{"formula": "dissociation of GeF₃(OH) into GeF₂(OH) and F in the gas phase", "xc": "CCSD(T)//ωB97X-D3(BJ)", "remark": "not checked against measurements", "bond dissociation energy at 0 K [eV]": 5.49}
{"formula": "dissociation of AlCl₂(PH₃) into AlCl(PH₃) and Cl in the gas phase", "xc": "ωB97M-V//ωB97X-D3(BJ)", "remark": "not checked against measurements", "bond dissociation energy at 0 K [eV]": 3.21}
{"formula": "gas-phase dissociation BCl2(NEt2) → BCl(NEt2) + Cl", "xc": "B2GP-PLYP-D3(BJ)//ωB97X-D3(BJ)", "remark": "not checked against measurements", "bond dissociation energy at 0 K [eV]": 5.11}
{"formula": "gas-phase dissociation TaCl4(acac) → TaCl3(acac) + Cl", "case": "acac: acetylacetonato", "xc": "B2GP-PLYP-D3(BJ)//ωB97X-D3(BJ)", "remark": "not checked against measurements", "bond dissociation energy at 0 K [eV]": 3.80}
{"formula": "the gas-phase dissociation ZnH(OH) → ZnH + OH", "xc": "PBE0-D3(BJ)//ωB97X-D3(BJ)", "remark": "not checked against measurements", "bond dissociation energy at 0 K [eV]": 4.18}
{"formula": "Cr(CO)₅ + CO dissociation channel of the isolated Cr(CO)₆ molecule", "xc": "r2SCAN-D4//ωB97X-D3(BJ)", "remark": "not checked against measurements", "bond dissociation energy at 0 K [eV]": 1.93}
{"formula": "the gas-phase dissociation ZnMe(NSi2H6) → ZnMe + NSi2H6", "xc": "B2GP-PLYP-D3(BJ)//ωB97X-D3(BJ)", "remark": "not checked against measurements", "bond dissociation energy at 0 K [eV]": 4.17}
{"formula": "the gas-phase dissociation ZnMe(CH2SiMe3) → ZnMe + CH2SiMe3", "xc": "PBE0-D3(BJ)//ωB97X-D3(BJ)", "remark": "not checked against measurements", "bond dissociation energy at 0 K [eV]": 3.08}
{"formula": "dissociation of MoF₂Cl into MoFCl and F in the gas phase", "xc": "B2GP-PLYP-D3(BJ)//ωB97X-D3(BJ)", "remark": "not checked against measurements", "bond dissociation energy at 0 K [eV]": 5.33}
{"formula": "the gas-phase dissociation TaHCl2 → TaCl2 + H", "xc": "ωB97M-V//ωB97X-D3(BJ)", "remark": "not checked against measurements; a ground state's spin is unsure", "bond dissociation energy at 0 K [eV]": 3.15}
{"formula": "MnO + OH dissociation channel of the isolated MnO(OH) molecule", "xc": "r2SCAN-D4//ωB97X-D3(BJ)", "remark": "not checked against measurements", "bond dissociation energy at 0 K [eV]": 3.43}
{"formula": "gas-phase dissociation WEtCl5 → WEtCl4 + Cl", "xc": "PBE0-D3(BJ)//ωB97X-D3(BJ)", "remark": "not checked against measurements", "bond dissociation energy at 0 K [eV]": 1.98}
{"formula": "gas-phase dissociation HfF2(NMe2)2 → HfF2(NMe2) + NMe2", "xc": "ωB97M-V//ωB97X-D3(BJ)", "remark": "not checked against measurements", "bond dissociation energy at 0 K [eV]": 4.04}
{"formula": "the gas-phase dissociation NiOF → NiO + F", "xc": "r2SCAN-D4//ωB97X-D3(BJ)", "remark": "not checked against measurements; the double hybrid and the other functionals disagree", "bond dissociation energy at 0 K [eV]": 4.71}
{"formula": "the gas-phase dissociation Hf(iPr)(OMe)3 → Hf(OMe)3 + iPr", "xc": "B2GP-PLYP-D3(BJ)//ωB97X-D3(BJ)", "remark": "not checked against measurements", "bond dissociation energy at 0 K [eV]": 2.98}
{"formula": "dissociation of SnF₃ into SnF₂ and F in the gas phase", "xc": "CCSD(T)//ωB97X-D3(BJ)", "remark": "not checked against measurements", "bond dissociation energy at 0 K [eV]": 2.56}